Simulation summary

Formula; Symmetry; Case; Method; Remark; Ea of the net-transport (non-tracer) diffusivity of Os at 300 °C [eV]; log₁₀(D / cm² s⁻¹) for net Os transport at 100 °C (non-tracer); log₁₀(D / cm² s⁻¹) for net Os transport at 300 °C (non-tracer); log₁₀(D / cm² s⁻¹) for net Os transport at 400 °C (non-tracer)
OsSi (osmium monosilicide); Pm3̄m; stoichiometric crystal; PBEsol + transition-state theory with r²SCAN vibrations; "the same calculation in r2SCAN missed its lab check on diffusion in compounds; a lower path may exist"; 5.04; -68.8; -45.0; -38.5